DFT results

crystal	symmetry	system	functional	remark	result
Cs2La2SSe3	P3m1	As substituting for Se (site 2 of 3), 8.33% As	DFT-HSE06	-	theoretical largest eigenvalue gap in the neighborhood of the Fermi level 1.460 eV; total magnetic moment per cell 1 Bohr magnetons; largest atomic spin magnetic moment 0.336 Bohr magnetons
TiPt2Cu	P4/mmm	(110) surface, 4.6 Å film	DFT-HSE06	-	DOS near EF (about ±0.2 eV) 0.302 states/eV per atom
tetragonal Au5CuBi	P4/mmm	bismuth-site germanium, substituted fraction x = 1/4	r2SCAN+SOC	-	substitution energy E_sub 0.54 eV
tetragonal Zr2PtGe2	P4/mbm	neutral platinum monovacancy, 30-site supercell	HISS	doubtful: the average over energy may be far from the value at the Fermi level itself, and can even change the other way	DOS near EF (about ±0.4 eV) 0.354 states/eV per atom
orthorhombic Sr2CuO3	Immm	copper-site silicon, substituted fraction x = 1/5	PET-MAD-S 1.6 (machine-learned potential)	-	substitution energy E_sub -2.90 eV
MgRuRhSi	F-43m	(110) surface, 6.3 Å film	DFT-HSE06	-	theoretical electronic band gap 0.00 eV
tetragonal NbW5Mo2	I4/mmm	niobium-site titanium, substituted fraction x = 1/4	DFT-r2SCAN	-	substitution energy E_sub -0.28 eV
tetragonal MgY4Te5	I4/m	neutral boron interstitial, pure-element reservoirs, 30-atom supercell	MACE-MPA-0 (machine-learned potential)	-	formation energy 1.53 eV
triclinic Sn2Ge5	P-1	germanium-site silicon (site 2 of 5), substituted fraction x = 1/20	optB86b-vdW	doubtful: it includes the strain energy of another functional's geometry	substitution energy E_sub 0.14 eV
monoclinic Y6SbP2S3	C2/m	phosphorus-site tellurium, 12.5% Te-doped	r2SCAN+SOC	-	DOS near EF (about ±0.4 eV) 0.329 states/eV per atom
tetragonal MnRh2Ga	P4/mmm	gallium-site lithium, substituted fraction x = 1/8	PBEsol+DMFT	-	maximum long-time d-shell magnetic moment in the paramagnetic phase 3.864 Bohr magnetons; largest instantaneous d-shell moment m_inst 3.987 Bohr magnetons
orthorhombic Ag2GeS2Te (100)	Imm2	6.2 Å slab	DFT-HSE06	-	average nearest-neighbor distance ⟨dNN⟩ 2.350 Å; slab thickness d between the centres of the outermost atoms 4.534 Å; shortest nearest-neighbor distance 2.117 Å